- gas-phase reaction BH2(OtBu) → BH2(OH) + Me2C=CH2: ωB97M-V//PBE0-D3(BJ) (remark: not checked against measurements) ΔH‡ (298 K), one step 231.0 kJ mol⁻¹, ΔG‡ (298 K, 1 bar), one step 225 kJ mol⁻¹, ΔG‡ (500 K, 1 bar), one step 221 kJ mol⁻¹, ΔG‡ (700 K, 1 bar), one step 218 kJ mol⁻¹
- gas-phase abstraction from MoCl4 by SiH3 to form MoCl3 and SiH3Cl: ωB97M-V//ωB97X-D3(BJ) (remark: this method missed its lab check on activation energies) enthalpy change from separated reactants to the quartet-path TS at 298 K -54.7 kJ mol⁻¹
- formation of SiHCl2SiHF2 from SiH2Cl2 and SiF2 via gas-phase insertion: ωB97M-V//ωB97X-D3(BJ) (remark: this method missed its lab check on activation energies) activation enthalpy at 298 K relative to the separated reactants on the singlet surface 119.4 kJ mol⁻¹
- gas-phase reaction SiH3(tBu) → SiH4 + Me2C=CH2: CCSD(T)//PBE0-D3(BJ) (remark: not checked against measurements) ΔH‡ (298 K), one step 364.5 kJ mol⁻¹
- the gas-phase reaction Ge(NEt2)4 + H2O → Ge(NEt2)3(OH) + HNEt2: ωB97M-V//PBE0-D3(BJ) (remark: not checked against measurements; the barrier from the reactants' complex may be much higher) one-step enthalpic barrier at 298 K, measured from the isolated reactants 75.8 kJ mol⁻¹, single-step activation free energy from separated reactants at 298 K and 1 bar 130 kJ mol⁻¹, single-step activation free energy from separated reactants at 500 K and 1 bar 164 kJ mol⁻¹, single-step activation free energy from separated reactants at 700 K and 1 bar 198 kJ mol⁻¹
- the gas-phase reaction Mo(MeCp)(CO)(NO) + Si(NH2)4 → MoH(NHSi(NH2)3)(MeCp)(CO)(NO), second reactant: a molecular model of an amino group; surface modeled: silicon nitride: PW6B95-D3(BJ)//ωB97X-D3(BJ) (remark: not checked against measurements) activation enthalpy at 298 K relative to the separated reactants on the singlet surface -5.2 kJ mol⁻¹
- gas-phase reaction SiMe3(NHSiMe3) + H2O → SiMe3(OH) + SiMe3(NH2): r2SCAN-D4//PBE0-D3(BJ) (remark: not checked against measurements; the barrier from the reactants' complex may be much higher) one-step enthalpic barrier at 298 K, measured from the isolated reactants 99.5 kJ mol⁻¹
- gas-phase reaction Co(EtCp)2 → Co + [CH3][CH2][C]1[CH][CH][CH][CH]1[CH]1[CH][CH][CH][C]1[CH2][CH3]: optB88-vdW//PBE0-D3(BJ) (remark: the same calculation in ωB97M-V missed its lab check on main-group barriers; the saddle lies below the separated products; a ground state's spin is unsure; a bond opens before this saddle, over an unknown barrier; the products need a change of spin) enthalpy of activation at 298 K for a single step 250.8 kJ mol⁻¹